monoclinic (P21/c) ZrO2 with Mg on 3.12% of the cation sites and compensating vacancies on 1.56% of the O sites, clamped to the polar phase's (111) plane at 0% biaxial strain, in its own lowest orientation, one quasi-random Zr31MgO63 cell by HSE06 on r2SCAN+rVV10 geometries (remark: not checked against measurements; the monoclinic phase is strongly distorted) -> theoretical band gap (counting any defect levels) 5.40 eV
layered hexagonal (held flat) AlN with compensating vacancies on 4.17% of the cation sites and compensating vacancies on 4.17% of the N sites, Al46N46 cell at its equilibrium lattice parameters by HSE06 on r2SCAN+rVV10 geometries (remark: this method missed its lab check) -> theoretical band gap (counting any defect levels) 2.77 eV
monoclinic (P21/c) Hf0.5Zr0.5O2 where Y occupies 6.25% of the cation sites and F occupies 3.12% of the anion sites, fully relaxed Hf15Zr15Y2O62F2 supercell, one special quasi-random structure by HSE06 on r2SCAN+rVV10 geometries (remark: not checked against measurements) -> theoretical band gap (counting any defect levels) 5.47 eV
polar orthorhombic (Pca21) Hf0.5Zr0.5O2 with Ga on 6.25% of the cation sites and compensating vacancies on 1.56% of the O sites, (111) film at 0% biaxial strain, one quasi-random Hf15Zr15Ga2O63 cell, uniform polarization reversal with oxygen crossing the cation planes, through Pbcm by HSE06 on r2SCAN+rVV10 geometries -> theoretical band gap (at the transition state) 4.92 eV
Ca/Si co-doped rocksalt Al0.67Sc0.33N with 4.17% Ca and 4.17% Si on the cation sites, fully relaxed Al28Sc16Si2Ca2N48 supercell, one special quasi-random structure by r2SCAN+rVV10 (remark: the same calculation in HSE06 missed its lab check) -> theoretical band gap (counting any defect levels) 1.45 eV
La-doped wurtzite Al0.67Sc0.33N with La on 4.17% of cation sites, fully relaxed Al30Sc16La2N48 supercell, one special quasi-random structure by DFT-HSE06 (remark: this method missed its lab check) -> theoretical band gap (counting any defect levels) 4.12 eV
wurtzite AlN co-doped with Mg (12.5% of cation sites) and Zr (12.5% of cation sites), fully relaxed Al36Mg6Zr6N48 supercell, one special quasi-random structure by r2SCAN+rVV10 (remark: the same calculation in HSE06 missed its lab check) -> theoretical band gap (counting any defect levels) 2.22 eV
P42/nmc-phase ZrO2 whose cation sites are 3.12% Cd and whose O sites are 1.56% vacant, the vacancies compensating the dopant, fully relaxed Zr31CdO63 supercell, one special quasi-random structure by HSE06 on r2SCAN+rVV10 geometries (remark: not checked against measurements) -> theoretical band gap (counting any defect levels) 5.14 eV
polar o-Hf0.5Zr0.5O2 with 3.12% of the cations replaced by Ca and 1.56% of the O sites left vacant as compensation, (001) film, in-plane biaxial strain -1%, a single quasi-random Zr16Hf15CaO63 configuration by DFT-PBEsol (remark: not checked against measurements) -> theoretical band gap (counting any defect levels) 3.59 eV
Ca:ZrO2 in the antipolar Pbca phase, 3.12 cation% Ca, with compensating V_O on 1.56% of O sites, in-plane lattice fixed to the polar phase's (001) plane at -1% biaxial strain, most stable orientation of this phase, one Zr31CaO63 special quasirandom structure by HSE06 on r2SCAN+rVV10 geometries (remark: not checked against measurements) -> theoretical band gap (counting any defect levels) 5.20 eV
polar orthorhombic (Pca21) HfO2 with Y on 12.5% of the cation sites, Ge on 6.25% of the cation sites and compensating vacancies on 3.12% of the O sites, stress-free, one quasi-random Hf26Y4Ge2O62 cell by HSE06 on r2SCAN+rVV10 geometries (remark: not checked against measurements) -> theoretical band gap (counting any defect levels) 5.38 eV
rock salt GaN, fully relaxed cell by HSE06 on r2SCAN+rVV10 geometries (remark: this method missed its lab check) -> theoretical band gap 2.08 eV
wurtzite AlN with Mg on 8.33% of the cation sites and Hf on 8.33% of the cation sites, (0001) film at +2% biaxial strain, one quasi-random Al40Mg4Hf4N48 cell by DFT-r2SCAN (remark: the same calculation in HSE06 missed its lab check) -> theoretical band gap (counting any defect levels) 3.12 eV
Sn-doped polar orthorhombic HfO2 (Pca2₁) with Sn on 25% of cation sites, unstressed, one Hf24Sn8O64 SQS, uniform polarization inversion, SA-type oxygen displacement across the cation planes, Pbcm structure on the path by HSE06 on r2SCAN+rVV10 geometries -> theoretical band gap (at the transition state) 4.64 eV
t-ZrO2 (space group P42/nmc) with 3.12% Si on cation sites and 3.12% uncompensated V_O per O site, fully relaxed Zr31SiO62 supercell, one special quasi-random structure by DFT-PBEsol (remark: not checked against measurements) -> theoretical band gap (counting any defect levels) 1.13 eV
monoclinic P21/c phase of Hf0.5Zr0.5O2 with 3.12% uncompensated vacancies on the O sublattice, in-plane lattice fixed to the polar phase's (001) plane at 0% biaxial strain, most stable orientation of this phase, one Hf16Zr16O62 special quasirandom structure by DFT-r2SCAN (remark: not checked against measurements) -> theoretical band gap (counting any defect levels) 1.18 eV